Calculated properties

## tetragonal Mg2AuSn [P4/mmm]
DFT-r2SCAN results
remark: doubtful
density of states within about 0.2 eV of the Fermi level: 0.298 states/eV per atom

## cubic WCu3 [Pm-3m], on the lattice of WRu3
DFT-PBEsol results
density of states within about 0.2 eV of the Fermi level: 1.617 states/eV per atom
mean Fermi velocity: 1.939 10⁵ m/s
spin polarisation near the Fermi level: -30.17 %
largest spin moment on one atom: 0.640 μB
Drude plasma energy (mean over directions): 4.133 eV
resistivity times mean free path, ρλ (mean over directions): 8.014 10⁻¹⁶ Ω m²

## tetragonal WRu2Ni [I4/mmm]
DFT (LDA) results
density of states within about 0.2 eV of the Fermi level: 1.020 states/eV per atom
mean Fermi velocity: 4.094 10⁵ m/s

## cubic TiMo2Ir [F-43m], on the lattice of TiMo2Al
DFT (LDA) results
density of states within about 0.2 eV of the Fermi level: 0.839 states/eV per atom
mean Fermi velocity: 3.267 10⁵ m/s

## tetragonal Hf2Pb [I4/mmm]
LDA+SOC results
density of states within about 0.2 eV of the Fermi level: 0.569 states/eV per atom
mean Fermi velocity: 3.300 10⁵ m/s

## tetragonal LaRu2Ga2B [P4/mmm]
MS2 results
density of states within about 0.2 eV of the Fermi level: 0.265 states/eV per atom

## rhombohedral cadmium gallium telluride [R-3m], on the lattice of MgGa2Te4
rVV10 results
density of states within about 0.2 eV of the Fermi level: 0.263 states/eV per atom

## SrSiSn3 [Fmm2]
rVV10 results
remark: doubtful
density of states within about 0.2 eV of the Fermi level: 0.383 states/eV per atom

## CoB [Cmcm]
r2SCAN-L results
density of states within about 0.2 eV of the Fermi level: 0.359 states/eV per atom
mean Fermi velocity: 3.072 10⁵ m/s

## tetragonal ZrIn3 [I4/mmm], +1.2% biaxial strain in the (001) plane
DFT-PBEsol results
density of states within about 0.2 eV of the Fermi level: 0.387 states/eV per atom
mean Fermi velocity: 5.887 10⁵ m/s
energy relative to the unstrained cell: 3.835 meV/atom
mean in-plane stress, positive in tension: 2.179 GPa

## orthorhombic ZrAgInAl [Pmmm]
MS-B86bl results
density of states within about 0.2 eV of the Fermi level: 0.362 states/eV per atom
mean Fermi velocity: 5.983 10⁵ m/s

## rutile iridium oxide, -3.6% biaxial strain in the (110) plane, other dimensions held
DFT-HSE06 results
density of states within about 0.2 eV of the Fermi level: 0.338 states/eV per atom

## hexagonal CdCu [P-6m2]
DFT-HSE06 results
density of states within about 0.2 eV of the Fermi level: 0.261 states/eV per atom
mean Fermi velocity: 14.14 10⁵ m/s

## tetragonal LuSbS [I4/mmm]
DFT-HSE06 results
density of states within about 0.2 eV of the Fermi level: 0.042 states/eV per atom

## tetragonal Nb3Se2 [I4/mmm]
DFT-HSE06 results
density of states within about 0.2 eV of the Fermi level: 0.297 states/eV per atom

## hexagonal HfCuGe [P6_3mc], on the lattice of HfCuSn
optB88-vdW results
density of states within about 0.2 eV of the Fermi level: 0.374 states/eV per atom